{"formula": "Ru (0001), bare", "case": "reaction [C6H17N2Si]* + HfCpCl3 → Cl* + [C6H17N2Si]Hf(C5H5)Cl2* (HfCpCl3 = trichloro(cyclopentadienyl)hafnium) at a full inhibitor layer of bis(dimethylamino)dimethylsilane (bound by SiMe2(NMe2)2 → SiC6H17N2* + ½ H2; 1.9 per nm²), surface cell area 1.57 nm², p = 10 Pa", "xc": "transition-state theory on r²SCAN+rVV10", "remark": "not checked against measurements; from a constrained structure, not a true saddle; with estimated vibrations", "log10 of the prefactor of the reaction from the adsorbed state in s⁻¹ (250 °C)": 12.0, "log10 of the rate constant of the reaction from the adsorbed state in s⁻¹ (250 °C)": 1.7}
{"formula": "non-crystalline SiO₂ with 4.1 surface OH groups per square nanometer", "case": "reaction MoOF4 → MoOF3* + F* at a full inhibitor layer of (dimethylamino)trimethylsilane (bound by SiMe3(NMe2) + H* → SiC3H9* + C2H7N; 2.8 per nm²), less one molecule per cell,, surface cell area 1.45 nm², p = 10 Pa", "xc": "transition-state theory on r²SCAN+rVV10", "remark": "not checked against measurements; an unconfirmed saddle; one patch of a glass that a learned potential made; the slab has a lower form; with estimated vibrations", "log10 of the prefactor of the reaction from the adsorbed state in s⁻¹ (400 °C)": 12.4, "log10 of the rate constant of the reaction from the adsorbed state in s⁻¹ (400 °C)": 5.6}
{"formula": "bare W(110)", "case": "reaction HCOOH → O2CH* + H* (by O-H scission), 1.13 nm² cell, gas at 10 Pa", "xc": "transition-state theory on r²SCAN+rVV10", "remark": "this method missed its lab check on sticking probabilities; with estimated vibrations", "log10 of the prefactor of the reaction from the adsorbed state in s⁻¹ (250 °C)": 13.2, "log10 of the rate constant of the reaction from the adsorbed state in s⁻¹ (250 °C)": 8.2}
{"formula": "bare TiN(100)", "case": "reaction ZnEt2 → ZnEt* + Et* (ZnEt2 = diethylzinc), 1.16 nm² cell, gas at 10 Pa", "xc": "transition-state theory on r²SCAN+rVV10", "remark": "this method missed its lab check on sticking probabilities; with estimated vibrations", "log10 of the prefactor of the reaction from the adsorbed state in s⁻¹ (250 °C)": 13.6, "log10 of the rate constant of the reaction from the adsorbed state in s⁻¹ (250 °C)": 0.9}